DFT results

Formula, Space group, Theory, Theoretical lowest direct band-gap energy E_dir [eV]
Mg4OTe3, R3m, DD-r2SCANH+SOC, 1.997